junction between Ba0.5Ca0.5Hf0.25Sn0.75O3 and PbTiO3, pseudomorphic on Ba0.5Pb0.5TiO3(001) / a dielectric-dependent hybrid + spin-orbit coupling / VBO (Ba0.5Ca0.5Hf0.25Sn0.75O3 relative to PbTiO3): -1.79 eV / theoretical band gap E_g of Ba0.5Ca0.5Hf0.25Sn0.75O3: 5.34 eV / theoretical band gap E_g of PbTiO3: 2.42 eV
junction between β-Al1.25Ga0.75O3 and β-Al0.25Ga1.75O3, pseudomorphic on β-Al0.25Ga1.75O3(010) / a dielectric-dependent hybrid + spin-orbit coupling (remark: this method failed a lab check: barrier for holes) / VBO (β-Al1.25Ga0.75O3 relative to β-Al0.25Ga1.75O3): -0.103 eV
junction between NaTaO3 and Sr0.5Ca0.5Sn0.25Ti0.75O3, pseudomorphic on K0.5Ag0.5TaO3(001) / a dielectric-dependent hybrid + spin-orbit coupling / VBO (NaTaO3 relative to Sr0.5Ca0.5Sn0.25Ti0.75O3): -0.0828 eV / theoretical band gap E_g of NaTaO3: 4.17 eV / theoretical band gap E_g of Sr0.5Ca0.5Sn0.25Ti0.75O3: 3.94 eV
junction between LaAl0.75Y0.25O3 and Sr0.5Pb0.5Sn0.75Ge0.25O3, pseudomorphic on SrTiO3(001) / a dielectric-dependent hybrid + spin-orbit coupling / VBO (LaAl0.75Y0.25O3 relative to Sr0.5Pb0.5Sn0.75Ge0.25O3): -0.547 eV / theoretical band gap E_g of LaAl0.75Y0.25O3: 6.40 eV / theoretical band gap E_g of Sr0.5Pb0.5Sn0.75Ge0.25O3: 2.94 eV